DFT results

At the HSE level, Zn$_2$SSe [I-42d, #122] (+1% biaxial strain in the (110) plane, other dimensions held) shows a lowest Γ-point phonon frequency excluding acoustic modes (imaginary reported as negative) of 81.36 cm⁻¹. At the OFR2 level, InB$_3$N$_4$ [Cm, #8] shows a theoretical lowest direct band-gap energy E$_{dir}$ of 0.694 eV. At the r2SCAN+D3(BJ) level, Sr4SSe3 [Pmmm] shows a theoretical lowest direct band-gap energy E$_{dir}$ of 2.661 eV. According to GGA-PBEsol, NbMo$_2$ [Cmcm, #63] (at 2 GPa) has a lowest Γ-point phonon frequency excluding acoustic modes (imaginary reported as negative) of 145.5 cm⁻¹. According to BEEF-vdW, MgHgZn$_2$Te$_4$ [P3m1, #156] has a volume of 33 Å³/atom. At the RPA@r2SCAN level, Ti$_3$SO$_5$ [P31m, #157] shows a formation energy per atom of -2.7 eV per atom. According to PET-OMat-S (machine-learned potential), Sr$_2$Bi$_3$ [Immm, #71] has a formation energy per atom of -0.7 eV per atom. At the GGA-PBEsol level, wurtzite indium phosphide [P6$_3$mc, #186] (-2.4% biaxial strain in the (11-20) plane, other dimensions held) shows a lowest Γ-point phonon frequency excluding acoustic modes (imaginary reported as negative) of 42.90 cm⁻¹. According to r²SCAN, YHfIr$_2$ [P4/mmm, #123] has a DOS within ~0.4 eV of E$_F$ of 0.606 states/eV per atom. According to GGA-PBEsol, WSi$_2$ (tungsten disilicide) [Fddd, #70] has a DOS within ~0.2 eV of E$_F$ of 0.311 states/eV per atom. According to MACE-MPA-0+D3(BJ) (machine-learned potential), Lu$_2$Sc$_2$S$_3$O$_4$ [Amm2, #38] has a bulk modulus K of 106 GPa. According to r²SCAN, In$_5$NP$_4$ [R3m, #160] (+3% uniaxial strain along [0001]) has a mean transverse normal strain of -0.715 %. At the r2SCAN+D3(BJ)-ATM level, Zn3Zr2TiN6 [P31m] shows a volume of 12 Å³/atom. Measurements on MoTe2 (P63/mmc) find a band gap of 1.0 eV (indirect, bulk). According to HISS+SOC, 2H-molybdenum ditelluride [P6$_3$/mmc, #194] has a theoretical VBM–CBM gap of 1.1 eV. According to DFT-LDA, NiLi [Pm-3m, #221] has a volume of 10 Å³/atom. At the r²SCAN level, MnTlAl$_2$ [I4/mmm, #139] (remark: not the ground state; without LO-TO splitting) shows an ω$_{max}$(Γ) of 240 cm⁻¹.